Simulation summary

At the r2SCAN meta-GGA level, tetragonal Ba2ZnAl3Si4 [#115] (treated as non-magnetic) shows a V/N of 23 Å³/atom.

At the r2SCAN meta-GGA level, Ca2Rh3Si [R-3m] shows a crystal density of 6.76 g/cm3, an energy above the convex hull of competing phases of -29 meV/atom, a cohesive energy of 4.93 eV atom⁻¹ and a Fermi-level density of states of 0.43 per eV per atom.

At the DFT (PBE) level, Mn2Hf2Ta3O13 [C2/m] shows a V/N of 14 Å³/atom.

According to HSE06 with spin-orbit coupling, orthorhombic Cs2PdSb2 [#63] has a calculated VBM–CBM gap of 1.3 eV.

According to HSE06 hybrid DFT, tetragonal AgScSe2 [#109] has a calculated VBM–CBM gap of 1.0 eV.

At the DD-r²SCANH with spin-orbit coupling level, rhombohedral gallium trifluoride (GaF3) [#148] shows an energy by which the lowest direct gap exceeds the band gap with the DD-r2SCANH functional of 0.05 eV.

According to r²SCAN+rVV10, orthorhombic AgCu2I3 [#67] has a V/N of 28 Å³/atom.

At the r²SCAN+U+rVV10 level, Ca4CoO5 [R-3m] shows a crystal density of 3.91 g/cm3 and an energy above the convex hull of competing phases of 29 meV/atom.

According to r2SCAN meta-GGA, orthorhombic Rh4CuAl3 [#47] has a B_0 of 214 GPa.

According to r2SCAN meta-GGA, Li3BO3 [R3] has a magnetic moment per atom of 0.0 μ_B/atom.

In the lab, Ca(OH)2 (P-3m1) shows a cohesive energy of 2097.9 kJ/mol (298 K, enthalpy of atomisation at 298.15 K). In the lab, Ca(OH)2 (hexagonal, P-3m1) shows a density of 2240 kg/m³ (298 K). According to r²SCAN+rVV10, orthorhombic slaked lime (Ca(OH)2) [#29] has a crystal density of 2.64 g/cm3 and a cohesive energy of 4.54 eV atom⁻¹.

At the r2SCAN meta-GGA level, monoclinic Hg2P2Se6 [#15] (species: O2, start: crystal) shows an exothermicity of the O2 uptake reaction of 5.57 eV per molecule and an O2 mass uptake (step 1) of 8.5 %.